Computed values

| compound | symmetry | case | theory | remark | result |
|---|---|---|---|---|---|
| (001) ZnSnO3 surface | C2/m | 22.6 Å thin film | GGA-PBEsol | - | mean distance to the nearest neighbour 1.972 Å; distance between the film's outermost nuclei 21.92 Å; shortest distance between two atoms 1.872 Å |
| BaMn2P2 | - | thin (101)-oriented layer, thickness: approx. 11 Å | r2SCAN meta-GGA | doubtful | work function 3.80 eV |
| CdHg2STe2 | P3m1 | - | GGA-PBE | without LO-TO splitting | top optical phonon 224 cm-1 |
| Cs2FCl | R-3m | neutral fluorine vacancy, -1.2% biaxial epitaxial strain on (0001) (ordered-phase indexing), 28-atom simulation cell | DFT-LDA | doubtful | net spin moment of the cell 0.000 μB; largest spin moment on one atom 0.000 μB |
| MoPt2Si3 | Pmc2_1 | antimony-on-silicon substitution (next to 1 Mo, 5 Pt and 2 Si), 1 out of 12 | PBE+rVV10L | - | density of states within about 0.4 eV of the Fermi level 0.237 states/eV per atom |
| ordered Ba0.5Sr1.5S3 | Imm2 | - | r2SCAN meta-GGA | - | volume 26.4 Å³/atom |
| Pb2ZrTiO6 | Imm2 | neutral titanium on the zirconium site, supercell size: 40 atoms | GGA-PBEsol | - | calculated widest gap near the Fermi level 2.431 eV; calculated gap between filled and empty levels 2.431 eV |
| Li2Au3Sn | C2/m | - | SevenNet-0 (machine-learned potential) | - | shear modulus (Hill average) 10.94 GPa; Young's modulus (Hill average) 30.86 GPa |
| D03 Ta3W | Fm-3m | - | GGA-PBE | - | density 17.11 g/cm³; mean distance to the nearest neighbour 2.840 Å; lattice constant a 6.558 Å; mean distance from Ta to its 8 nearest neighbours 2.840 Å; mean distance from W to its 8 nearest neighbours 2.840 Å |
| (010) ordered Hf0.5Zr0.5O2 surface | Cmmm | 10.4 Å thin film | GGA-PBE | - | mean distance to the nearest neighbour 2.036 Å; distance between the film's outermost nuclei 9.497 Å; shortest distance between two atoms 1.978 Å |
| PtNi3GeSi | P3m1 | Pd substituting for Pt (10-fold site), 16.7% Pd | GGA-PBEsol | - | lattice constant a 3.935 Å; lattice constant c 11.12 Å; mean distance from the doped site to its 10 nearest neighbours 2.538 Å; change in volume per atom -0.274 % |
| (11-20) LaY2LuO6 surface | P3m1 | 3.7 Å thin film | r2SCAN meta-GGA | - | electron affinity 1.39 eV |